Simulation summary

Formula & Space group & System & Functional & Remark & Result \\
\hline
SnGa$_{2}$ZnN$_{4}$ & I-42m & - & DFT-PBEsol & - & electron effective mass 0.09 m0 \\
ZrHfY$_{4}$N$_{6}$ & C2/m & -1.2% (001) biaxial strain & HSEsol+SOC & - & atomic volume 12.9 Å^3/atom \\
Ga$_{3}$ZnY$_{2}$ & P3m1 & - & DFT-PBEsol & - & formation energy per atom -0.66 eV per atom \\
CoTeI & Pmmn & - & r²SCAN+rVV10 & - & atomic volume 26.3 Å^3/atom \\
Ir$_{2}$TaMg & I4/mmm & - & DFT-r2SCAN & - & length of lattice vector a 4.218 Å; lattice parameter c 6.920 Å; D$_{calc}$ 15.91 g/cm³; average nearest-neighbor distance ⟨d$_{NN}$⟩ 2.728 Å \\
GaPd$_{2}$La & P6$_{3}$/mmc & constrained to the ScPd$_{2}$Ga lattice & mBEEF & - & near-Fermi-level density of states (DOS, window half-width ≈ 0.2 eV) 0.420 states/eV per atom \\
Sn$_{5}$Al$_{3}$Pt$_{4}$ & P-43m & - & PET-OMAD-S (machine-learned potential) & - & arithmetic mean of the Voigt and Reuss shear moduli 25.74 GPa; aggregate Young's modulus Y (VRH) 71.68 GPa; highest Γ-point phonon frequency of the simulation cell 251.0 cm-1; energy of mixing ΔE$_{mix}$ (reference states: PtSn$_{2}$ and PtAl$_{2}$, both in space group Fm-3m) 11.46 meV/atom; Hill-averaged Poisson ratio 0.392; polycrystalline longitudinal elastic wave velocity v$_{l}$ 3.810 km/s \\
CuGa7 & Fm-3m & - & DFT-r2SCAN & without LO-TO splitting & top zone-centre optical mode 176 cm-1 \\
LaCo2SbAs & Fmm2 & - & PBEsol+DMFT & - & highest long-lived on-site d-electron moment in the paramagnetic (PM) phase 0.506 Bohr magnetons; maximum equal-time d-shell moment 1.431 Bohr magnetons; quasi-particle mass in units of the bare band mass 1.885 \\
Sn4SSe2Te & P4mm & - & WC & doubtful: it includes the strain energy of another functional's geometry & formation energy per atom -0.38 eV per atom \\
PdCuSc$_{2}$ & Fm-3m & constrained to the Sc$_{2}$PtPd lattice & DFT-HSE06 & - & minimum optical phonon frequency ω$_{min}$ at the Γ point (imaginary modes negative) 74.74 cm-1 \\
Nb$_{2}$SrBa$_{3}$O$_{9}$ & P-3m1 & -4.5% (10-10) biaxial strain & DFT-HSE06 & - & lattice parameter c 7.345 Å; D$_{calc}$ 6.193 g/cm³; average nearest-neighbor distance ⟨d$_{NN}$⟩ 2.140 Å; min. O–1NN distance 1.871 Å; d$_{max}$ from O to its first coordination shell 2.146 Å; out-of-plane strain normal to (10-10) 4.008 % \\
ZnMgLi$_{2}$As$_{2}$ & P-4m2 & - & MN15-L & - & computed electronic band gap 1.36 eV \\
IrPdCuGa & F-43m & +2% biaxial strain in the (001) plane, other dimensions held & rev-vdW-DF2 & without LO-TO splitting & top zone-centre optical mode 188 cm-1 \\
TlIrTiMg & F-43m & - & PET-OMAD-S (machine-learned potential) & without LO-TO splitting & top zone-centre optical mode 294 cm-1 \\
AlGa$_{3}$Mg$_{2}$O$_{8}$ & R3m & -0.75% (0001) biaxial strain & PET-OMAD-S (machine-learned potential) & - & average κ$_{L}$ at 300 K 16.41 W/(m K); in-plane (⊥ c) lattice thermal conductivity at 300 K 15.37 W/(m K); lattice thermal conductivity κ$_{L}$ along c at 300 K 18.50 W/(m K); isotropic average of the lattice thermal conductivity tensor at 300 K in the absence of isotopic disorder 16.61 W/(m K) \\